Simulation summary

Crystal & Space group & System & Method & Remark & Result & measured \\
\hline
BiIn & Immm & - & GGA-PBEsol & - & lattice constant a 3.269 Å; lattice constant b 5.719 Å; lattice constant c 6.209 Å; density 9.263 g/cm³; mean distance to the nearest neighbour 3.105 Å; shortest distance from Bi to another atom 3.105 Å & - \\
WNb$_2$CN$_2$ & P3m1 & - & GGA-PBEsol & - & lattice constant a 2.924 Å; lattice constant c 8.567 Å; density 10.73 g/cm³; mean distance to the nearest neighbour 2.189 Å & - \\
Cs2SnGeI6 & P4/m & - & GGA-PBEsol & - & lattice constant a 8.381 Å; lattice constant c 6.102 Å; density 4.720 g/cm³; mean distance to the nearest neighbour 3.163 Å & - \\
Ge2Si5C5 & Cm & at 12 GPa & r²SCAN & doubtful: the cells may differ in a second way, such as a distortion that only some of them made, so their differences needn't come from the stated change & lattice constant a 17.63 Å; lattice constant b 2.588 Å; lattice constant c 6.413 Å; density 3.991 g/cm³; shortest distance from Si to its first shell of neighbours 1.788 Å; longest distance from Si to its first shell of neighbours 2.588 Å & - \\
ordered W$_{0.5}$Mo$_{0.5}$N & P3m1 & - & GGA-PBEsol & - & lattice constant a 2.835 Å; lattice constant c 11.41 Å; density 12.87 g/cm³; mean distance to the nearest neighbour 2.147 Å; shortest distance from W to its first shell of neighbours 2.124 Å; longest distance from W to its first shell of neighbours 2.230 Å & - \\
Al$_2$Co$_2$Ti$_3$ & C2/m & +0.75% isotropic strain within the (001) plane & GGA-PBEsol & - & lattice constant a 10.46 Å; lattice constant b 2.916 Å; lattice constant c 6.547 Å; density 5.409 g/cm³; mean distance to the nearest neighbour 2.516 Å; shortest distance from Al to its first shell of neighbours 2.474 Å & - \\
ordered TaAs$_{0.5}$P$_{0.5}$ & Imm2 & +0.8% isotropic strain within the (100) plane & GGA-PBEsol & - & lattice constant a 3.328 Å; lattice constant b 3.417 Å; lattice constant c 11.54 Å; density 11.83 g/cm³; mean distance to the nearest neighbour 2.542 Å; shortest distance from Ta to its first shell of neighbours 2.513 Å & - \\
HfBa$_2$O$_4$ & I4/mmm & - & GGA-PBEsol & - & lattice constant a 4.144 Å; lattice constant c 13.44 Å; density 7.441 g/cm³; mean distance to the nearest neighbour 2.243 Å & - \\
Ga$_5$AlP$_3$As$_3$ & P3m1 & under 4.5 GPa pressure & GGA-PBE & - & lattice constant a 3.903 Å; lattice constant c 19.13 Å; density 4.560 g/cm³; mean distance to the nearest neighbour 2.373 Å; mean distance from the Al site to its 4 nearest neighbours 2.385 Å & - \\
ordered HgS$_{0.5}$Te$_{0.5}$ & P-4m2 & +1% uniaxial strain parallel to [001] & GGA-PBEsol & - & lattice constant a 4.377 Å; lattice constant c 6.246 Å; density 7.785 g/cm³; mean distance to the nearest neighbour 2.644 Å; shortest distance from Hg to its first shell of neighbours 2.595 Å; longest distance from Hg to its first shell of neighbours 2.788 Å & - \\
NaMnAs & P4/nmm & - & GGA-PBEsol & - & lattice constant a 4.029 Å; lattice constant c 7.026 Å; density 4.451 g/cm³; mean distance to the nearest neighbour 2.664 Å; shortest distance from Na to its first shell of neighbours 3.033 Å; longest distance from Na to its first shell of neighbours 3.512 Å & a = 4.206, c = 7.077 Å (neutron powder diffraction), density = 4.09 g/cm³ (Cu2Sb type, measured density) \\
ReTiS$_3$Se & P3m1 & under 6 GPa pressure & PBE+D3(BJ) & - & lattice constant a 3.216 Å; lattice constant c 11.22 Å; density 6.761 g/cm³; mean distance to the nearest neighbour 2.398 Å; shortest distance from S to its first shell of neighbours 2.367 Å; longest distance from S to its first shell of neighbours 2.385 Å & - \\
NiPt$_2$CoFe$_4$ & Cm & -0.75% isotropic strain within the (001) plane & GGA-PBEsol & - & lattice constant a 8.035 Å; lattice constant b 3.666 Å; lattice constant c 7.355 Å; density 12.55 g/cm³; mean distance to the nearest neighbour 2.483 Å; shortest distance from Co to its first shell of neighbours 2.421 Å & - \\
Co$_9$Fe$_2$Sm$_3$C$_4$ & P6/mmm & - & GGA-PBE & - & lattice constant a 5.113 Å; lattice constant c 9.433 Å & - \\
ordered Sn$_{0.5625}$Si$_{0.4375}$ & Cm & +1.2% isotropic strain within the (001) plane & GGA-PBEsol & - & lattice constant a 8.682 Å; lattice constant b 8.654 Å; lattice constant c 11.96 Å; density 4.674 g/cm³; mean distance to the nearest neighbour 2.575 Å; shortest distance from Si to its first shell of neighbours 2.421 Å & - \\
CoNi2Cu2 & I4/mmm & - & GGA-PBEsol & - & lattice constant a 2.450 Å; lattice constant c 17.90 Å; density 9.379 g/cm³; mean distance to the nearest neighbour 2.440 Å & - \\